DFT results

The (100) surface of vanadium monosulfide (VS) in Pnma (8.8 Å film) was studied in DFT (PBE), where its work function equals 4.98 eV.
Pd2TeS3 in P21 was studied in MACE-MPA-0 (machine-learned potential) (remark: doubtful: the cell and its end members may not have kept one structure), where its energy of mixing from PdTe2 and PdS2 in the Pa-3 structure equals 74.71 meV/atom.
In2Na(10-11) in P6/mmm (5.5 Å film) was studied in DFT (PBE), where its mean distance to the nearest neighbour equals 3.129 Å, its distance between the film's outermost nuclei equals 3.269 Å and its shortest distance between two atoms equals 2.980 Å.
BiInIr(110) in F-43m (4.6 Å film) was studied in DFT (LDA), where its surface energy equals 0.94 J/m2.
Zn2Mg3O5(001) in Immm (22.7 Å film) was studied in DFT (r2SCAN), where its calculated band gap equals 1.84 eV.
anti-CdCl2-type cesium oxide(11-20) in R-3m (8.3 Å film) was studied in DFT (PBEsol), where its ionization energy equals 2.12 eV.
Within DFT (PBEsol), Sc substituting for Ti in TiSiC2 in P63mc (1 in 8) (remark: doubtful: the moment doesn't fit the electron count, so bands are partly filled on this k-mesh) is found to have a calculated widest gap near the Fermi level of 1.033 eV and a calculated gap between filled and empty levels of 0.000 eV.
An isolated sheet of In2SeS in P63mc (1 layer) was studied in PBE+D3 (remark: doubtful), where its electron affinity equals 4.59 eV.